Simulation summary

| crystal | space group | case | functional | result |
|---|---|---|---|---|
| Zr6Co16Ge7 | Fm-3m, cubic | - | r²SCAN | shear elastic modulus 102 GPa; tensile modulus 256 GPa |
| PtSnO4 | I41md, tetragonal | (100) slab | r²SCAN | workfunction 6.9 eV |